Calculations on neutral interstitial Ge (Ge_i) in ZnY6GeN8 [P-42m] (32-atom host supercell, chemical potentials taken from the elemental phases) with r2SCAN meta-GGA yield a formation energy of -0.22 eV.
With MACE-MPA-0 (machine-learned potential), we obtain for a neutral O vacancy (site 1 of 3) in CaNb2O6 [C2/m] (36-atom cell, from the pure elements) a formation energy of 4.86 eV.
With r²SCAN+rVV10, we obtain for a neutral Mo antisite on the W site (MoW) in ReMoW2S8 [Imm2] (24-atom host supercell, chemical potentials taken from the elemental phases) a formation energy of -0.25 eV.
With DFT (PBEsol), we obtain for a neutral Ir antisite on the Sn site (IrSn) (site 2 of 3) in Sn4AgIr3Sr2 [P-4m2] (30-atom host supercell, chemical potentials taken from the elemental phases) a formation energy of 1.79 eV.
With DFT (PBEsol), we obtain for a neutral Y vacancy (next to 2 Pt and 2 Se) in Y7Pt2Se2 [Imm2] (33-atom cell, from the pure elements) a formation energy of 2.66 eV.
Calculations on a neutral Zr vacancy (VZr) (14-fold site) in Sn3AgZr5 [P6_3/mcm] (36-atom host supercell, chemical potentials taken from the elemental phases) with r²SCAN+SOC (remark: doubtful: it includes the strain energy of another functional's geometry) yield a formation energy of 2.58 eV.
With PET-OMat-S (machine-learned potential), we obtain for a neutral Ba antisite on the Ti site (BaTi) in SnTi2Ba3O9 [Cmm2] (30-atom host supercell, chemical potentials taken from the elemental phases) a formation energy of 8.05 eV.
With r²SCAN+SOC, we obtain for a neutral Y antisite on the Au site (YAu) in Zn5AuY2 [P2_1/m] (32-atom host supercell, chemical potentials taken from the elemental phases) (remark: doubtful: it includes the strain energy of another functional's geometry) a formation energy of 2.88 eV.